First-principles data

harmonic transition-state theory on optB88-vdW//rev-vdW-DF2 run on elementary step TaCl₅* + AlCl₂* → TaCl₄* + AlCl₃* on Al-terminated Al₃Ta(110) (remark: the same calculation in rev-vdW-DF2 missed its lab check on barriers; the program warned about an electronic state) finished: log₁₀(k_−1/s⁻¹), reverse step, per site with θ = 1 for each reacting adsorbate, T = 300 °C = -0.8
harmonic transition-state theory on rev-vdW-DF2 run on the reaction NH* + O* → OH* + N* on Sc/Si-terminated ScSi(010) (axes c < a < b) (remark: this method missed its lab check on barriers; a lower minimum than the products' lies just after the saddle) finished: log₁₀(k_−1/s⁻¹), reverse step, per site with θ = 1 for each reacting adsorbate, T = 300 °C = 13.1